Simulation summary

PBEsol predicts that wurtzite BeO containing 25 at.% zinc relative to total cations (σ = 0, single SQS configuration, Be36Zn12O48) (remark: not checked against measurements) has a lattice constant a of 2.828 Å and a lattice constant c of 4.583 Å. r²SCAN+rVV10 predicts that the anatase polymorph of TiO2 with 1 In and 1 Sb incorporated substitutionally at Ti sites for every 16 formula units (most favorable arrangement found, P1 symmetry, no external stress, a ≤ b in the ideal anatase frame) (remark: not checked against measurements) has a lattice constant a of 3.792 Å, a lattice constant b of 3.803 Å, a lattice constant c of 9.680 Å, a volume per formula unit of 34.91 Å³ and a largest deviation of a cell angle from 90° of 0.1 degrees.